First-principles data

crystal & symmetry & method & result \\
\hline
orthorhombic Pb$_2$CdZnSe$_4$ & Pmmm, no. 47 & HSE06 & density of states within about 0.2 eV of the Fermi level 0.117 states/eV per atom \\
MgMnRu2 & R-3m & v2-sregTM & density of states within about 0.4 eV of the Fermi level 0.993 states/eV per atom; largest spin moment on one atom 2.414 μB \\
tetragonal Nb$_5$Se$_4$ & I4/m, no. 87 & PBEsol & formation energy -0.77 eV per atom \\
trigonal Zr$_3$TiC$_2$Sn$_2$ & P3m1, no. 156 & HSE06 & volume 17.1 Å³ per atom \\